{"compound": "Cd7HgS7Se", "space_group": "R3m", "system": "neutral Cd vacancy (site 7 of 7), 48-atom cell", "method": "PBEsol", "computed energy of the lowest unoccupied state relative to the highest occupied state [eV]": 0.000}
{"compound": "Ag8In", "space_group": "I4/mmm", "system": "(001) surface, 4.1 Å film", "method": "PBEsol", "remark": "doubtful", "mean density of states in a window of roughly ±0.2 eV centred on E_F [states/eV per atom]": 0.382}
{"compound": "rhombohedral Mg2HgZn2Se5 (magnesium mercury zinc selenide)", "space_group": "R3m", "system": "(11-20) surface, 4.1 Å slab", "method": "PBEsol", "electron affinity (EA) [eV]": 3.69}
{"compound": "monoclinic ScTa5Nb10C8 (scandium tantalum niobium carbide)", "space_group": "Cm", "system": "two widely spaced dopants", "method": "PBEsol", "remark": "doubtful", "pair interaction energy E_int (negative values indicate attraction) [eV]": 0.024}
{"compound": "tetragonal Ta2Ru3IrAl2 intermetallic", "space_group": "P4mm", "system": "(110) surface, 6.5 Å slab", "method": "HSE06", "computed band gap [eV]": 0.00}
{"compound": "double perovskite Sr2AlNbO6", "system": "Ca on the Nb site, 1 out of 4", "method": "r2SCAN", "total magnetic moment per cell [μB]": 3, "maximum atom-resolved spin moment [μB]": 0.260}
{"compound": "CuTa2O6", "space_group": "Immm", "system": "Ag substituting for Cu (site 2 of 2), 1 in 4", "method": "r2SCAN", "ΔE_sub [eV]": 1.43}
{"compound": "cubic Co3GaC (cobalt gallium carbide)", "space_group": "Pm-3m", "system": "S on the C site, 1 out of 7", "method": "SOGGA", "mean density of states in a window of roughly ±0.4 eV centred on E_F [states/eV per atom]": 0.892}
{"compound": "NaBiZr2O6", "space_group": "R3", "system": "N substituting for O (4-fold site), 1 in 18", "method": "r2SCAN+D3(BJ)", "remark": "doubtful", "computed maximum gap around the Fermi energy [eV]": 1.940}
{"compound": "tetragonal BaCuGe3 (barium copper germanide)", "space_group": "I4mm", "system": "(100) surface, 4.5 Å slab", "method": "HSE06", "computed band gap [eV]": 0.00}
{"compound": "tetragonal SrMnP (strontium manganese phosphide)", "space_group": "P4/nmm", "system": "Fe on the Mn site, 1 out of 8", "method": "HSE06", "mean density of states in a window of roughly ±0.4 eV centred on E_F [states/eV per atom]": 0.275, "spin polarization near the Fermi level [%]": -51.74, "maximum atom-resolved spin moment [μB]": 4.287}
{"compound": "rhombohedral Mg3Zr2 intermetallic", "space_group": "R-3m", "method": "r2SCAN", "cell length a [Å]": 3.227, "c-axis length [Å]": 38.81}
{"compound": "monoclinic Ga2Al2BP5", "space_group": "Cm", "method": "PBEsol", "hole effective mass m_h* harmonically averaged over directions [m_e]": 0.277, "50th-percentile optical transition energy [eV]": 4.572, "mixing energy relative to Ga2Al3P5 and Ga2B3P5 in the Cm structure [meV per atom]": 55.91}
{"compound": "tetragonal NbIr4Al5 intermetallic", "space_group": "P4/mmm", "system": "(110) surface, 8.4 Å slab", "method": "r2SCAN", "E_vac − E_F [eV]": 4.85}
{"compound": "monoclinic CdMn2Br6 (cadmium manganese bromide)", "space_group": "C2/m", "method": "rev-vdW-DF2", "magnetization M [μB per atom]": 1.11}
{"compound": "Tl2GeSe3", "space_group": "P-1", "system": "As substituting for Se (site 2 of 3), 1 in 18", "method": "r2SCAN", "ΔE_sub [eV]": 1.96}
{"compound": "tetragonal HfTiAg2 intermetallic", "space_group": "P4mm", "system": "(110) surface, 7.1 Å slab", "method": "PBEsol", "surface energy σ [J/m²]": 1.80}
{"compound": "tetragonal Hf2PdH2 (hafnium palladium hydride)", "space_group": "I4/mmm", "system": "neutral Pd-site vacancy, 25 atoms/cell", "method": "PBEsol", "mean density of states in a window of roughly ±0.4 eV centred on E_F [states/eV per atom]": 0.561}
{"compound": "monoclinic Sr2Pd4BiSb (strontium palladium bismuth antimonide)", "space_group": "C2/c", "method": "HSE06", "remark": "doubtful: it includes the strain energy of another functional's geometry", "mixing energy relative to SrPd2Bi and SrPd2Sb in the Pmmn structure [meV per atom]": -2.940}
{"compound": "SnIr2O6", "space_group": "C2/m", "method": "HSE06+D3(BJ)", "computed band gap [eV]": 0.00}
{"compound": "orthorhombic InAlS3 (indium aluminum sulfide)", "space_group": "Cmc21", "system": "two-dimensional structure, 3-layer", "method": "r2SCAN+D3(BJ)", "ionization energy [eV]": 7.13}
{"compound": "monoclinic PtAg3 intermetallic", "space_group": "C2/m", "method": "r2SCAN", "shortest interatomic distance [Å]": 2.841}
{"compound": "orthorhombic HfZr2PtAu2Al3", "space_group": "Amm2", "system": "Ni on the Au site, 1 out of 8", "method": "PBEsol", "mean density of states in a window of roughly ±0.4 eV centred on E_F [states/eV per atom]": 0.469}
{"compound": "tetragonal Fr3Bi intermetallic", "space_group": "I4/mmm", "method": "PET-MAD-S 1.6 (machine-learned potential)", "mean atomic volume [Å³/atom]": 58.2}